Within r²SCAN+rVV10, the reaction Te (adatom) + Ge (top layer) → Te (top layer) + Ge (adatom) (incorporation of an adatom) on unpassivated, adsorbate-free Ge(001) surface, 2×1 (2.56 nm² surface cell) is found to have an avg. Te-substrate bond distance (adatom) of 2.60 Å and an average Te–substrate bond length for Te incorporated in the top layer of 2.74 Å.
Within r²SCAN with semicore states, an O atom (bonded to 2 In and 1 Zn at 1.97 to 2.07 Å) in amorphous indium gallium zinc oxide with an atomic ratio of In:Ga:Zn = 3:1:1 (no defects, quench #2) (remark: such values missed their lab check; a learned potential made the glass) is found to have a ¹⁷O NMR quadrupolar coupling parameter C_Q of 4.29 MHz.
Within r²SCAN on r²SCAN+rVV10 geometries, reacted Hf(OMe)4 (turned into C4H12FHfO4 (with F from the slab, on Si)) on β-Si3N4(0001) with 6.0 F and 6.0 NH per nm² (coverage 0.67 per nm²) (remark: other products may be lower) is found to have an adsorbate-induced vacuum level shift relative to the adsorbate-free surface of -0.04 eV.
Within harmonic transition-state theory on RPBE//rev-vdW-DF2, decomposition of surface-bound cyclo[CH(SiH)CHCHCHCH] to surface cyclopentadienyl and surface SiH on CoSi$_{2}$(111) terminated by Si (remark: the barrier may be too low, as DFT didn't follow the whole path) is found to have a log10(k$_{f}$/s⁻¹) at 200 °C of -0.7, a log10(k$_{f}$/s⁻¹) at 300 °C of 1.4, a log10(k$_{f}$/s⁻¹) at 400 °C of 3.0 and a log10(k$_{rev}$/s⁻¹) at 300 °C, per site at unit coverages of 2.6.
Within B2GP-PLYP-D3(BJ)//ωB97X-D3(BJ), the gas-phase reaction (LiH)2 → 2 LiH (remark: not checked against measurements) is found to have a bond dissociation energy at 0 K of 2.00 eV.
rhombohedral Mo$_{3}$S$_{3}$Br (R$\bar{3}$, no. 148) (r2SCAN-optimized geometry) was studied in LAK + Boltzmann transport with a constant mean free path (remark: the same calculation in r2SCAN missed its lab check), where its Hall carrier concentration n$_{H}$ at 295 K (from the magnitude of the mean R$_{H}$) equals 2.91 ×10²² cm⁻³ and its μ$_{H}$(295 K) per nm of mean free path equals 0.573 cm²/Vs.
Within r2SCAN meta-GGA, an O atom (bonded to 3 In and 1 Zn; 3.62 Å from the defect) at interstitial H (charge -1; as H on metal; nearest metals In at 1.8 Å, In at 2.1 Å, Zn at 2.3 Å, In at 3.2 Å and In at 3.3 Å) in amorphous indium gallium zinc oxide with an atomic ratio of In:Ga:Zn = 5:1:3 (remark: such values missed their lab check; a learned potential made the glass; usually not the lowest form at this charge; includes a lasting rearrangement of the glass; the sign means little, as η is near 1) is found to have a ¹⁷O NMR quadrupolar coupling parameter C_Q of -2.15 MHz and an asymmetry parameter of the nuclear quadrupole interaction of 0.98.
One NH3 molecule in amorphous silicon oxycarbide with 9% C and no H (modelled as Si42C10O64) (at one cell's lowest site, centred 2.38 Å from the nearest atom of the undisturbed glass, closest contact N to Si 1.97 Å) was studied in r²SCAN on r²SCAN+rVV10 geometries (remark: not checked against measurements; the glass is a bond-switching model; for the intact gas, which may also react with the glass), where its ΔE$_{sol}$ (free gas → dissolved state, negative if exothermic) equals -1.08 eV.
The reaction Si-C + H2O → Si-OH + H-C of one molecule with one Si-C bond in amorphous hydrogenated silicon carbonitride (a-SiCN:H) containing 39 at.% hydrogen (Si$_{36}$N$_{22}$C$_{28}$H$_{54}$ model) (for one representative 1.89 Å Si–C bond, attacked Si coordinated by 3 N and 1 C, leaving C by 2 H and 2 Si, at 107°, 110° and 115° to the breaking bond) was studied in r²SCAN on r²SCAN+rVV10 geometries (remark: the same calculation in r2SCAN+rVV10 missed its lab check on reaction energies; the glass is a bond-switching model), where its reaction energy relative to the gas-phase molecule and the pristine glass (negative = exothermic) equals 0.33 eV.
Within r2SCAN meta-GGA, a rhenium-on-zirconium substitution in monoclinic ZrO$_{2}$ (P2$_{1}$/c, no. 14) (charge-state-specific ground-state geometry) (remark: the supercell may bias an open shell's anisotropy; not checked against measurements) is found to have a lowest eigenvalue of the elastic dipole tensor in charge state +1, with the Fermi level at the VBM (positive for lattice expansion) of -10.0 eV, an intermediate principal component of the defect elastic dipole in charge state +1, Fermi energy at the valence-band maximum, positive for a defect that expands the host of -7.5 eV and a maximum principal elastic dipole, charge +1, E$_{F}$ − E$_{VBM}$ = 0 (positive for expansion) of -5.0 eV.
Within ωB97M-V/SMD//B3LYP-D4 with 12 explicit outer waters plus a DLPNO-CCSD(T) correction found without them, the conversion of [HfF$_{3}$(OH)(H$_{2}$O)$_{2}$] to [HfF$_{4}$(H$_{2}$O)$_{2}$] in water with uptake of HF and release of H$_{2}$O (remark: not checked against measurements, and ωB97M-V/SMD's mean absolute error on binding constants is 1.8 log units) is found to have a common logarithm of the reaction equilibrium constant at 25 °C of 4.4.
Within r2SCAN meta-GGA, an O atom (bonded to 1 Ga and 3 Zn at 1.79 to 2.09 Å) in amorphous InGaZnO4 of low density (5.24 g/cm³) (defect-free, quenched sample 8) (remark: such values missed their lab check; a learned potential made the glass) is found to have a ¹⁷O NMR quadrupolar coupling parameter C_Q of -3.08 MHz and an asymmetry parameter of the nuclear quadrupole interaction of 0.87.
Al$_{0.75}$Sc$_{0.25}$N with dual cation substitution by Ca (2.08%) and Hf (2.08%) in the layered-hexagonal (h-BN-type) phase, layers held planar (no applied stress, one SQS realization with cell contents Al$_{34}$Sc$_{12}$HfCaN$_{48}$) was studied in r²SCAN+rVV10 (remark: not checked against measurements), where its energy difference from the wurtzite phase, E − E$_{wurtzite}$ equals 111.9 meV per formula unit.
Within PBE0-D3(BJ), gaseous GaH2(tBu) is found to have a molecular dipole moment of 0.70 D, an E(HOMO) of -6.96 eV, a calculated ε$_{LUMO}$ − ε$_{HOMO}$ of 5.54 eV, a ZPE of 349.6 kJ/mol, a S°(298 K) of 378 J/(mol K) and a harmonic frequency of the mode with the highest IR intensity of 1942 1/cm.
the gas-phase reaction AsCl3 + HF → AsFCl2 + HCl was studied in r²SCAN-D4//PBE0-D3(BJ), where its ΔH$_{rxn}$ at 298 K equals -1.1 kJ/mol.
A substitutional oxygen atom in α-Ge (q = -2, off-site relaxation to a geometry resembling O_i + neighboring vacancy) was studied in r²SCAN + T-matrix (remark: not checked against measurements; rough, as its electronic state depends on the k-points; rough, as an atom is too loosely held to be harmonic; sensitive to a small gap between the defect's levels), where its resonance frequency for phonon scattering equals 1.1 THz.
Within ωB97M-V//ωB97X-D3(BJ), the process MoO$_{2}$Cl(OH)(g) + e⁻ → MoO$_{2}$(OH)(g) + Cl⁺(g) + 2e⁻ (remark: not checked against measurements) is found to have a thermodynamic threshold energy at 0 K of 17.16 eV.
Within DFT (PBEsol), polar orthorhombic (Pca21) ZrO2 with Al on 6.25% of the cation sites and compensating vacancies on 1.56% of the O sites ((001) film at -3% biaxial strain, one quasi-random Zr30Al2O63 cell) (remark: not checked against measurements) is found to have a unit-cell dimension a of 5.083 Å, a lattice constant b of 4.882 Å and a lattice constant c of 5.158 Å.
Within LDA on r²SCAN+rVV10 geometries, a capacitor at V = 0 (film: wurtzite AlN (0001), both electrodes: TiN (111) with Ti termination) (monodomain ferroelectric 16 cation layers thick, rocksalt-structured TiN strained to be commensurate with it, sharp interfaces) (remark: not checked against measurements; sensitive to spin) is found to have an electric field across the film thickness (negative when opposing the polarisation) of 0.7 MV/cm.
the gas-phase dissociative electron attachment e⁻ + B(iPr)Cl2 → BCl2⁻ + iPr was studied in ωB97M-V//ωB97X-D3(BJ) (remark: not checked against measurements), where its thermodynamic threshold energy at 0 K equals 2.86 eV.
Pt solute in hexagonal TaSi$_{2}$ (P6$_{2}$22, no. 180) (rich conditions defined by equilibrium with the elemental solids or by vacancy formation energies falling to zero, other intermetallic or compound phases disregarded) was studied in PBEsol on r²SCAN geometries (remark: the same calculation in r2SCAN missed its lab check; this route is in doubt), where its Q (V_Ta mechanism, equilibrium, Ta-rich, from the most stable site) equals 10.74 eV and its activation energy for Ta-vacancy-mediated diffusion at equilibrium under Si-rich conditions, referenced to the most stable site equals 6.90 eV.
Interstitial P in Rh (Fm-3m) was studied in r2SCAN meta-GGA, where its relaxation volume in a 216-site supercell equals 19.6 Å3, its nearest defect atom–Rh distance equals 2.15 Å and its net atomic charge of the P defect atom from Bader analysis equals 0.56 e.
Within ωB97M-V/SMD//B3LYP-D4, the first intermediate in the aqueous cleavage of the Ti-N bond of Ti(OH)3-NH2 (a cluster model of the oxidised surface of a nitride of Ti) by H3PO4 (3 further explicit waters, etchant at 1 mol/L, a path on which the metal first binds the new group; at this point: with the bond whole and a new group other than water on the metal) is found to have a Ti-N WBO (bond to leaving group) of 0.38, a net atomic charge of the titanium centre from intrinsic atomic orbitals of 1.43 e and a net atomic charge of the leaving N from IAO population analysis of -0.79 e.
An interstitial zinc atom in zincblende GaP (F$\bar{4}$3m, no. 216) (net charge +2 per defect, number density 1 x 10^20/cm^3, scattering by free charge carriers excluded) was studied in HSE06 (partly with r²SCAN force constants) + T-matrix and Boltzmann transport (remark: the same calculation in r2SCAN missed its lab check on dopants that give free carriers; the defect's scattering is probably a little low), where its loss of lattice thermal conductivity (LTC) at room temperature equals 63 % and its added lattice thermal resistivity Δ(1/κ$_{L}$) at room temperature equals 15 m K/kW.
the second intermediate in the aqueous oxidation of the Si-Si bond of SiH2(OH)-SiH3 (a cluster model of silicon) by H2O2 (3 further explicit waters, etchant at 1 mol/L, multistep oxidation; at this point: adduct) was studied in ωB97M-V/SMD//B3LYP-D4, where its WBI(Si–Si_leaving) equals 0.96, its net atomic charge of the silicon centre from intrinsic atomic orbitals equals 0.80 e and its net atomic charge of the leaving Si from IAO population analysis equals 0.37 e.
A C atom (bonded to 2 F and C, and to Ir of the surface) of intact adsorbed hexafluorobutadiene on (2×2) phase of fcc-site O on Ir(111) at 1/4 ML coverage (at a coverage of 0.98/nm²) was studied in r²SCAN+rVV10 (remark: at best metastable, as a reacted form is lower; a bond of the surface opens), where its length of the C–F bond equals 1.36 Å, its d_C-C equals 1.54 Å, its adsorbate–substrate bond distance d(C–Ir) equals 2.07 Å and its height above the topmost non-hydrogen atom of the adsorbate-free surface equals 0.9 Å.
Within r²SCAN+rVV10, a C atom (in C2H5O; bonded to 3 H and C) of reacted Si(OEt)4 (split into C6H15O3Si (on O) and C2H5O (on Si)) on dried non-crystalline SiO$_{2}$ with strained, surface-exposed Si and free OH at an areal density of 1.4 nm⁻² (at a coverage of 0.69/nm²) (remark: one small patch, and a learned potential made the glass; the surface is metastable, as it has a lower form; other products may be lower) is found to have a length of the C–H bond of 1.09 Å, a d_C-C of 1.51 Å and a height above the topmost non-hydrogen atom of the adsorbate-free surface of 1.0 Å.
Within HSE06-D3(BJ) on r²SCAN+rVV10 geometries, one Ar atom on free-standing monolayer 1H-WS2 with one S vacancy in the upper face (remark: r2SCAN+rVV10 missed its lab check on the few such cases measured) is found to have an adsorption energy (in its physisorption well on the upper side, negative if bound) of -0.189 eV.
Within CCSD(T)//PBE0-D3(BJ), the gas-phase reaction [InH2(SH)]2 → 2 InH2(SH) (remark: not checked against measurements) is found to have a reaction enthalpy for dissociation at 298 K of 138.1 kJ/mol.
A defect pair of a fluorine-on-oxygen substitution and an interstitial hydrogen atom in α-Al$_{2}$O$_{3}$ (charge 0, C1 symmetry, local vibrational mode: the 3rd highest of 3) was studied in r2SCAN meta-GGA, where its harmonic wavenumber shift Δν for ¹⁸O-for-¹⁶O substitution at a neighboring oxygen atom equals -3.7 1/cm.
Within r2SCAN meta-GGA, the N–vacancy complex in cubic Pt (Fm$\bar{3}$m, no. 225) (N in 4-fold Pt coordination) (remark: run without spin, though r2SCAN would give the crystal moments) is found to have an energy quantum of the softest of the three localised nitrogen vibrations with the host held fixed of 81 meV, a second-lowest of the three local vibrational mode energies of N (host atoms fixed) of 81 meV and an energy of the highest of the three local vibrational modes of N in a frozen host lattice of 82 meV.
Ag-decorated Σ3 (111)[1$\bar{1}$0] STGB of BCC Mo (1.45 solutes per nm² of boundary) was studied in DFT (PBEsol) (remark: the same calculation in r2SCAN missed its lab check), where its solute segregation energy from its most stable site in bulk Mo to the most favourable segregation site (negative for exothermic segregation) equals -1.16 eV.